Crystal & Space group & Method & Remark & Formation enthalpy [eV atom⁻¹] \\
\hline
AuNi2Zr2 & P4/mbm, No. 127 & SCAN+rVV10 & doubtful: it includes the strain energy of another functional's geometry & -0.7 \\
PbMgSSe & P2/m, No. 10 & PBEsol & - & -0.9 \\
Ge5Se5S & Cm & PET-OMat-S (machine-learned potential) & - & -0.2 \\
Ga3In5Te2Se4S2 & Pm, No. 6 & r2SCAN & doubtful: it includes the strain energy of another functional's geometry & -0.6 \\
GaAg2Sr2 & C2/c, No. 15 & AM05 & doubtful: it includes the strain energy of another functional's geometry & -0.3 \\
TiZr7Ni8 & I4/mmm, No. 139 & r2SCAN & - & -0.3 \\
Zn2SiGeP3Sb & P1, No. 1 & optPBE-vdW & - & -0.2 \\
In2Cu2Sr2Se3S3 & Cm, No. 8 & PET-OMat-S (machine-learned potential) & - & -0.9 \\
Ca4Pt3 & R-3m & OFR2 & doubtful: it includes the strain energy of another functional's geometry & -0.8 \\
Hf3ZrPd4Cu4In4 & P-43m & PBEsol & - & -0.5 \\
Au8V & I4/mmm, No. 139 & SevenNet-0 (machine-learned potential) & not the ground state & 0.0 \\
In3Fe & P42/mnm, No. 136 & TM & doubtful: it includes the strain energy of another functional's geometry & 0.1 \\
ZnNi5Sc4 & P4/mmm, No. 123 & HSE06 & doubtful: it includes the strain energy of another functional's geometry & -0.5 \\
TiGeO4 & P21/c, No. 14 & AM05 & doubtful: it includes the strain energy of another functional's geometry & -2.3 \\
CoNi2Cu2Al5 & P4mm & PET-OMat-S (machine-learned potential) & - & -0.5 \\
SnGe5 & P21/m, No. 11 & MS0 & doubtful: it includes the strain energy of another functional's geometry & 0.0 \\
CuPt2Co4 & R-3m, No. 166 & PET-OMat-S (machine-learned potential) & - & 0.1 \\
MoNbS3Se & Pm, No. 6 & r2SCAN+D3(BJ) & - & -1.1 \\
BeZn3TeS3 & R3m & PET-MAD-S 1.6 (machine-learned potential) & - & -0.9 \\
Mo2STe3 & Pmn21 & HSE06 & doubtful: it includes the strain energy of another functional's geometry & -0.5 \\
Cu2Au5CoSc8 & I4/mmm, No. 139 & N12 & doubtful: it includes the strain energy of another functional's geometry & -0.5 \\
SnAl2Br6 & R3, No. 146 & LDA & doubtful: it includes the strain energy of another functional's geometry & -1.1 \\
CoTeBr & Pmmn, No. 59 & r2SCAN+rVV10 & - & -0.4 \\
CaSr4S5 & I4/mmm, No. 139 & PET-OMAD-S (machine-learned potential) & - & -2.2 \\